RPBE//r2SCAN+rVV10 predicts that the etch step (*Si)2(*SiF)SiF + NH3(g) → (*Si)2(*SiF)Si(NH2) + HF(g) (NH3 replacing F) on fluorine-passivated Si(100)-2×1 surface with one fluorine atom on each dimer atom (simulation box with 1.18 nm² in-plane area) (remark: not checked against measurements) has an adsorption energy of the pre-reaction complex (negative if exothermic) of -0.08 eV, an energy of reaction for infinitely separated reactants and products of 0.63 eV, an adsorbed product complex energy with respect to the isolated reactants of 0.59 eV and a desorption energy of the gas-phase product of 0.04 eV.